Computed values

## cubic Ge(SO₃)(SeO₃) in P2₁3
r²SCAN+rVV10 results
volume: 12.4 Å3/atom

## orthorhombic LaSn₂Se₂I₃ in Cmcm
HSE06 hybrid DFT results
calculated min. direct gap: 2.05 eV

## normal spinel Mg₂TiO₄
DD-r²SCANH results
calculated E_gap: 7.74 eV

## monoclinic barium osmium tungsten oxide Ba₁₆OsW₇O₄₀ in Cm, (100) face
r2SCAN meta-GGA results
surface energy per unit area: 0.62 J/m²

## trigonal Sn₃GeS₈ in P3̄m1
r²SCAN+rVV10 results
formation energy from the elements: -0.45 eV/atom

## orthorhombic barium lead fluoride Ba₂₅PbF₅₄ in Imm2
r2SCAN meta-GGA results
shear modulus: 23 GPa
modulus of elasticity in tension: 61 GPa

## orthorhombic rubidium copper arsenide Rb₂CuAs in Cmcm
r²SCAN+rVV10 results
crystal density: 4.25 g/cc
energy relative to competing phases: -25 meV atom⁻¹
cohesive energy: 2.63 eV/atom

## cubic silver ruthenium oxide Ag₄Ru₄O₁₃ in F4̄3m
r2SCAN meta-GGA results
compression modulus: 142 GPa